{"formula": "HfTi4N4(001) surface", "sg": "I4/m", "case": "4.2 Å thick layer", "xc": "HSE06", "work function [eV]": 2.6}
{"formula": "Zr4PtAg(110) surface", "sg": "P4/mmm", "case": "9.4 Å thick layer", "xc": "HSE06", "work function [eV]": 3.7}
{"formula": "HfAg3(100) surface", "sg": "P4/nmm", "case": "4.8 Å thick layer", "xc": "HSE06", "work function [eV]": 3.8}
{"formula": "Ag7Cu2(100) surface", "sg": "C2/m", "case": "4.3 Å thick layer", "xc": "HSE06", "work function [eV]": 4.3}
{"formula": "LaHfGe3", "sg": "P63/mmc", "case": "(11-20) surface, 12.8 Å film", "xc": "HSE06", "work function [eV]": 4.1}
{"formula": "Hf2TiTe6", "case": "nanosheet", "xc": "PBEsol", "work function [eV]": 4.8}
{"formula": "Ta4Cr(100) surface", "sg": "I4/m", "case": "7.2 Å thick layer", "xc": "r²SCAN+rVV10", "work function [eV]": 4.1}
{"formula": "Ni2Au3CuSn6(11-20) surface", "sg": "P-31m", "case": "7.2 Å thick layer", "xc": "HSE06", "work function [eV]": 4.2}
{"formula": "AuIn2Sn2Sb(11-20) surface", "sg": "R-3m", "case": "8.1 Å thick layer", "xc": "HSEsol", "work function [eV]": 4.4}
{"formula": "Pt2Ni", "sg": "I41/amd", "case": "(001) surface, 22.8 Å film", "xc": "r²SCAN", "work function [eV]": 5.4}
{"formula": "Ti2MoAu(110) surface", "sg": "P4/mmm", "case": "6.8 Å thick layer", "xc": "HSEsol", "work function [eV]": 4.4}
{"formula": "IrZn2Ge", "case": "(0001)-oriented slab, thickness: approx. 8 Å, indexing: ordered cell", "xc": "TASK", "remark": "doubtful", "work function [eV]": 3.5}
{"formula": "Ca2Pd2Bi(100) surface", "sg": "P4/mbm", "case": "11.6 Å thick layer", "xc": "optB86b-vdW", "work function [eV]": 3.1}
{"formula": "Hf2TaSSe5", "sg": "Cm", "case": "nanosheet, 2 layers thick", "xc": "LDA", "work function [eV]": 5.2}
{"formula": "PbZnSe2", "sg": "P6_3mc", "case": "nanosheet, 3 layers thick", "xc": "vdW-DF2", "remark": "doubtful: the k-mesh, or the interpolation on it, may be too coarse", "work function [eV]": 2.6}
{"formula": "Ge18S18AsSe17", "case": "nanosheet", "xc": "HSE06", "remark": "doubtful", "work function [eV]": 3.8}